First-principles data

Crystal, Symmetry, Case, Theory, Remark, Result
Co1 Ge2 Sr1, #166, "neutral V_Co, calculated in a cell of 32 atoms", r2SCAN+rVV10, doubtful, net magnetic moment of the simulation cell (spin only) 6.053 μ_B
Sr2ScO3F, P4/nmm, "(100) surface, 8.0 Å film", SOGGA, doubtful: it includes the strain energy of another functional's geometry, surface energy per unit area 0.77 J m⁻²
Au1 Br4 Rb2, #123, -, DFT-PBEsol, -, elastic stiffness constant C33 18.85 GPa; elastic stiffness constant C44 6.93 GPa; largest normal-mode wavenumber at the simulation cell's Brillouin-zone center 185.4 1/cm; VRH Poisson's ratio 0.266; polycrystalline longitudinal sound velocity 2.090 km s⁻¹; transverse wave speed cT in a polycrystalline solid 1.181 km s⁻¹
Cu1 H2 K1 (110), #12, film thickness 16.6 Å, DFT-PBEsol, -, surface energy per unit area 0.46 J m⁻²
Ag5 Au6 Ge1 (010), #12, film thickness 8.6 Å, DFT-HSE06, doubtful: it includes the strain energy of another functional's geometry, surface energy per unit area 0.93 J m⁻²
Ca2 Mg1 S3 (11-20), #164, film thickness 9.7 Å, DFT-r2SCAN, -, conduction band minimum below the vacuum level 2.11 eV
Cl4 F2 Os1 Rb2, #12, -, r2SCAN+D3(BJ), -, highest spin magnetic moment among all atomic sites 1.130 μ_B
In1 Sb1 Se3, #156, "2D sheet, thickness of 3 layers", HSE06+D3, -, mean nearest-neighbor separation 2.747 Å; thickness t measured between outermost atomic centres 25.88 Å; average interlayer spacing 9.687 Å